Q: What does GAM give for the neutral point defect V_Ta in PdTa2C in R-3m, No. 166 (28-atom simulation cell)?
A: The density of states within about 0.4 eV of the Fermi level is 0.520 states/eV per atom.

Q: What does MACE-MPA-0 (machine-learned potential) give for IrRu3Cu2 in P-3m1?
A: The volume is 14 Å³/atom.

Q: What does PBEsol give for the point defect Ir_Co in Ga4CoCa in P21/m, No. 11 (1-in-4 replacement)?
A: The substitution energy is -0.5 eV.

Task: estimate the r2SCAN+D3(BJ)-ATM result for Al2CuTi3 in P2/m, No. 10.
Answer: formation energy -0.3 eV/atom

Task: estimate the LDA result for the point defect Sb_P in Ti4CP2N in P-3m1, No. 164 (1-in-8 replacement) (remark: doubtful: it includes the strain energy of another functional's geometry).
Answer: substitution energy 2.2 eV

Q: What does HSE06 give for Cr substituting for Hf in cubic Hf3N4 in I-43d (1 in 12)?
A: The calculated gap between filled and empty levels is 0.807 eV, the net spin moment of the cell is 2 μB and the largest spin moment on one atom is 2.143 μB.

Task: estimate the PBEsol result for the point defect Ba_Sr in Cu3MnSr2Ge4 in C222, No. 21 (1-in-6 replacement).
Answer: density of states within about 0.4 eV of the Fermi level 0.423 states/eV per atom, spin polarisation near the Fermi level 14.38 %, net spin moment of the cell 8.793 μB and largest spin moment on one atom 3.164 μB

Task: estimate the r2SCAN result for a neutral Pt-on-Zn antisite in Sr3Pt7Zn2 in C2/m (48-atom cell, from the pure elements).
Answer: formation energy 0.7 eV